lanthanum yttrium indium selenide (La2YIn3Se6) (space group C2/m)
functional: SCAN
calculated minimum direct band gap: 1.619 eV

K3TaSeTe3 (space group R3m)
functional: HSE06 hybrid DFT
calculated minimum direct band gap: 1.952 eV

Cd6Zn2Se5Te3 (space group P3m1), +0.75% shear strain between [0001] and [1-100]
functional: optB88-vdW
remark: doubtful: the gap is so narrow that the bands may be crossed or inverted
calculated minimum direct band gap: 0.051 eV

zinc aluminum bismuth oxide (Zn2AlBiO6) (space group R3)
functional: HSE06 hybrid DFT
calculated minimum direct band gap: 2.139 eV
median of the optical transition energies: 8.351 eV

CdZrF6 (space group P-31c)
functional: r2SCAN meta-GGA
calculated minimum direct band gap: 6.666 eV

CN2OSe2 (space group P212121)
functional: HSE06+D3(BJ)
calculated minimum direct band gap: 2.288 eV
median of the optical transition energies: 6.933 eV

BaTa2Se2S4 (space group Cm)
functional: HSE06 hybrid DFT
calculated minimum direct band gap: 1.866 eV
reciprocal of the direction-averaged inverse hole effective mass: 0.531 m₀

In2GaBP4 (space group I-42m), using the In2GaBAs4 cell parameters
functional: PBEsol0
calculated minimum direct band gap: 1.759 eV

C4H7BrINS2 (space group Cc), under uniaxial strain of -4.5% in the [100] direction, other dimensions fixed
functional: DFT-LDA
calculated minimum direct band gap: 2.361 eV

cesium lead zinc sulfide (Cs2PbZn2S4) (space group C2/m), (001)-plane biaxial strain: -0.8%
functional: HSE06 hybrid DFT
calculated minimum direct band gap: 2.678 eV
median of the optical transition energies: 6.254 eV

TiBr2I2 (space group Cmmm)
functional: SCAN
calculated minimum direct band gap: 0.543 eV

LiCdI3 (space group C2/m), -1.6% uniaxial strain along [100]
functional: r2SCAN+D3(BJ)
calculated minimum direct band gap: 3.017 eV